First-principles data

GGA-PBEsol predicts that Y2ZrIr3 intermetallic (P4/mmm) ((001) biaxial strain, ε = -2%) (remark: doubtful) has a density of states within about 0.2 eV of the Fermi level of 0.398 states/eV per atom and an energy relative to the unstrained cell of 12.88 meV/atom.
r²SCAN gives Mg3La4Ge (magnesium lanthanum germanide) (P4/mmm) (+1.5% biaxial strain parallel to (110), zero out-of-plane strain) a density of states within about 0.2 eV of the Fermi level of 0.958 states/eV per atom, an energy relative to the unstrained cell of 3.850 meV/atom and a mean in-plane stress, positive in tension of 1.348 GPa.
GGA-PBEsol predicts that ordered CdS0.5Te0.5 (P4/mmm) has a density of states within about 0.2 eV of the Fermi level of 0.240 states/eV per atom and a mean Fermi velocity of 5.335 10⁵ m/s.
vdW-DF2 gives InAuAs2 (C2/m) (+1.6% biaxial strain in the (001) plane, other dimensions held) a density of states within about 0.2 eV of the Fermi level of 0.251 states/eV per atom and a mean Fermi velocity of 8.205 10⁵ m/s.
SCAN gives Nb2RuCo3 intermetallic (R-3m) a density of states within about 0.2 eV of the Fermi level of 1.416 states/eV per atom.
MS1 gives Ti2Co3NiSi4 (C222) a density of states within about 0.2 eV of the Fermi level of 0.538 states/eV per atom.
OFR2 gives ZrRhAl intermetallic (P-62m) a density of states within about 0.2 eV of the Fermi level of 0.601 states/eV per atom.
GGA-PBEsol predicts that SRO (SrRuO3) (P63mc) (at p = 20 GPa) has a density of states within about 0.2 eV of the Fermi level of 0.658 states/eV per atom.
MS2 gives VBAsO (P4/nmm) a density of states within about 0.2 eV of the Fermi level of 0.310 states/eV per atom, a spin polarisation near the Fermi level of 80.59 % and a largest spin moment on one atom of 2.284 μB.
r²SCAN+SOC gives Hf3Ga2 intermetallic (P4/mbm) ((001) biaxial strain, ε = +2%) a density of states within about 0.2 eV of the Fermi level of 0.934 states/eV per atom and a mean in-plane stress, positive in tension of 1.203 GPa.
r²SCAN gives MgTaAg6 intermetallic (P4/mmm) a density of states within about 0.2 eV of the Fermi level of 0.604 states/eV per atom.
r²SCAN gives CeNiMg intermetallic (P-62m) a density of states within about 0.2 eV of the Fermi level of 1.466 states/eV per atom.
MS-B86bl gives Zr2NbB4 (zirconium niobium boride) (Immm) a density of states within about 0.2 eV of the Fermi level of 0.373 states/eV per atom.
AM05 predicts that Mo3Sb (molybdenum antimonide) (Pm-3n) ((001) biaxial strain, ε = +2%) has a density of states within about 0.2 eV of the Fermi level of 0.726 states/eV per atom.
WC gives Ni2ZnSn4 intermetallic (R-3m) a density of states within about 0.2 eV of the Fermi level of 0.385 states/eV per atom.
r²SCAN+SOC gives YScSb (yttrium scandium antimonide) (I4/mmm) a density of states within about 0.2 eV of the Fermi level of 1.193 states/eV per atom.
HSE gives ScCu3P2 (scandium copper phosphide) (P-3m1) (same cell size and shape as YCu3P2) a density of states within about 0.2 eV of the Fermi level of 0.039 states/eV per atom, a shear modulus (Hill average) of 28.63 GPa, a Young's modulus (Hill average) of 77.12 GPa, an elastic constant C11 of 172.3 GPa, an elastic constant C12 of 80.64 GPa and an elastic constant C13 of 49.49 GPa.
GGA-PBEsol predicts that Ta5Mn4Ir intermetallic (P4/mmm) (+2.4% axial strain along [110] at fixed cross-section) has a density of states within about 0.2 eV of the Fermi level of 0.673 states/eV per atom, an energy relative to the unstrained cell of 9.220 meV/atom and a uniaxial stress, positive in tension of 8.288 GPa.
r²SCAN gives Ir3Co4Ru intermetallic (Cm) a density of states within about 0.2 eV of the Fermi level of 1.173 states/eV per atom, a spin polarisation near the Fermi level of -22.51 % and a largest spin moment on one atom of 2.120 μB.
BEEF-vdW predicts that Cr2B3 (chromium boride) (Cmcm) (uniaxial strain ∥ [010]: +0.5%) has a density of states within about 0.2 eV of the Fermi level of 0.664 states/eV per atom, an energy relative to the unstrained cell of 0.255 meV/atom and a uniaxial stress, positive in tension of 2.594 GPa.
r²SCAN gives SrPdCu4 (P-6m2) (-0.75% biaxial strain in the (0001) plane) (remark: doubtful: the k-mesh, or the interpolation on it, may be too coarse) a density of states within about 0.2 eV of the Fermi level of 0.277 states/eV per atom.
DFT-LDA gives TiNb2Si2C5 (P3m1) a density of states within about 0.2 eV of the Fermi level of 0.410 states/eV per atom.
LDA+U gives CoRhF6 (cobalt rhodium fluoride) (R-3) a density of states within about 0.2 eV of the Fermi level of 0.772 states/eV per atom, a spin polarisation near the Fermi level of -70.16 % and a largest spin moment on one atom of 2.872 μB.
rev-vdW-DF2+SOC predicts that Ru2NiAl3 (P4/mmm) (on the lattice of Fe2NiAl3) has a density of states within about 0.2 eV of the Fermi level of 0.511 states/eV per atom.
rVV10 predicts that Bi4SeS2 (R-3m) has a density of states within about 0.2 eV of the Fermi level of 0.183 states/eV per atom.
r²SCAN predicts that TiIr2Al intermetallic (Fm-3m) has a density of states within about 0.2 eV of the Fermi level of 1.196 states/eV per atom and a mean Fermi velocity of 2.094 10⁵ m/s.
HSE03 gives TaPtSi (tantalum platinum silicide) (F-43m) a density of states within about 0.2 eV of the Fermi level of 0.987 states/eV per atom and a mean Fermi velocity of 3.627 10⁵ m/s.
PBEsol+SOC gives LiPd2Sb (Fm-3m) (on the lattice of YPd2Sb) a density of states within about 0.2 eV of the Fermi level of 0.539 states/eV per atom and a mean Fermi velocity of 5.966 10⁵ m/s.
DFT-LDA predicts that ZrRu5Si4 (P4/mmm) (+3.38% shear strain between [001] and [100]) has a density of states within about 0.2 eV of the Fermi level of 0.445 states/eV per atom.
TASK predicts that ZrMn4In intermetallic (F-43m) (AFM ↑↑↓↓) has a density of states within about 0.2 eV of the Fermi level of 0.842 states/eV per atom and a largest spin moment on one atom of 2.985 μB.
DFT-LDA gives Ba4PtAu (C2/m) a density of states within about 0.2 eV of the Fermi level of 0.606 states/eV per atom.
HISS gives TiNbSe2Te2 (P3m1) a density of states within about 0.2 eV of the Fermi level of 0.429 states/eV per atom.